{"compound": "tetragonal Hf₂Zr₂O", "space_group": "No. 123", "method": "GGA-PBEsol", "ρ_calc [g/cm³]": 10.30, "energy relative to the most stable decomposition products [meV/atom]": 30, "density of states at the Fermi energy [per eV per atom]": 0.70}
{"compound": "monoclinic NaPO₃", "space_group": "No. 14", "method": "r²SCAN", "ρ_calc [g/cm³]": 2.81, "energy relative to the most stable decomposition products [meV/atom]": 21, "atomization energy per atom [eV atom⁻¹]": 4.98, "experiment": "density 2.54 g/cm³ (Kurrol's salt, monoclinic, single crystal, pycnometry or flotation)"}
{"compound": "rhombohedral Co₃Se₈", "space_group": "No. 148", "method": "r²SCAN", "ρ_calc [g/cm³]": 6.73, "energy relative to the most stable decomposition products [meV/atom]": 11, "atomization energy per atom [eV atom⁻¹]": 3.39, "density of states at the Fermi energy [per eV per atom]": 0.14}
{"compound": "tetragonal Ta₆MoFe", "space_group": "No. 139", "method": "r²SCAN", "ρ_calc [g/cm³]": 15.29, "energy relative to the most stable decomposition products [meV/atom]": 37, "atomization energy per atom [eV atom⁻¹]": 7.31, "density of states at the Fermi energy [per eV per atom]": 0.69}
{"compound": "hexagonal HoMgIn", "space_group": "No. 189", "method": "r²SCAN", "ρ_calc [g/cm³]": 6.75, "energy relative to the most stable decomposition products [meV/atom]": -96, "density of states at the Fermi energy [per eV per atom]": 0.13}
{"compound": "tetragonal Zr₂Nb₂Rh", "space_group": "No. 139", "method": "GGA-PBEsol", "ρ_calc [g/cm³]": 8.64, "energy relative to the most stable decomposition products [meV/atom]": -11, "density of states at the Fermi energy [per eV per atom]": 0.96}
{"compound": "Co2ZrO6", "space_group": "P-31m", "method": "r²SCAN", "ρ_calc [g/cm³]": 5.65, "energy relative to the most stable decomposition products [meV/atom]": 93, "atomization energy per atom [eV atom⁻¹]": 5.48, "density of states at the Fermi energy [per eV per atom]": 0.31}
{"compound": "cubic ScRhH₃", "space_group": "No. 221", "method": "r²SCAN", "ρ_calc [g/cm³]": 5.75, "energy relative to the most stable decomposition products [meV/atom]": 105, "atomization energy per atom [eV atom⁻¹]": 3.81, "density of states at the Fermi energy [per eV per atom]": 0.42}